Calculated properties

At the r2SCAN+rVV10 level, glassy SiC (atomic ratio Si:C = 49:51, 2.469 g/cc) (remark: a learned potential made the glass) shows a calculated pressure of -13 GPa.